Formula  Space group  Case  Method  Substitution energy [eV]
β-yttrium pyrosilicate  C2/m, monoclinic  Mo_Si center, 1/6 substitution  hybrid DFT (HSE06)  4.59